- VNi47Ge16 in I4/mmm: DFT-r2SCAN K$_0$ 213 GPa
- MnCo$_2$Ga$_4$ in #166: DFT-r2SCAN K$_0$ 143 GPa
- Zr$_3$TlO in #63: DFT-r2SCAN K$_0$ 134 GPa
- Cu$_2$NiSnO$_4$ in #12: DFT-r2SCAN K$_0$ 147 GPa
- Fe$_3$Co$_4$Al in #229: DFT-r2SCAN K$_0$ 202 GPa
- ScZr3O in Pm-3m: DFT-r2SCAN K$_0$ 120 GPa
- Al$_5$Sb$_3$Te$_3$ in #17: r2SCAN+rVV10 K$_0$ 43 GPa
- TiCo6Ge6 in P6/mmm: DFT-r2SCAN K$_0$ 191 GPa
- Mg$_2$Co$_3$Si in #194: DFT-r2SCAN K$_0$ 126 GPa
- Pb$_3$O$_4$ (trilead tetraoxide) in #55: DFT-r2SCAN K$_0$ 43 GPa
- Ti$_5$Co$_2$Zn$_4$ in #139: DFT-r2SCAN K$_0$ 126 GPa
- Sc$_5$Zr$_3$N$_8$ in #166: DFT-r2SCAN K$_0$ 231 GPa
- LiCa2Ge3 in Pnnm: DFT-r2SCAN K$_0$ 48 GPa
- NaSr5Ge5N2 in Pmmn: DFT-r2SCAN K$_0$ 44 GPa
- Zr$_8$C$_3$N$_4$ in #12: DFT-r2SCAN K$_0$ 227 GPa
- La$_2$SnTe in #141: r2SCAN+rVV10 K$_0$ 53 GPa